Computed values

Calculations on a 2D slab of Ga$_2$TeSe (R3m) (1 layer) with SevenNet-0+D3(BJ) (machine-learned potential) yield an energy of cleavage of 0.32 J/m².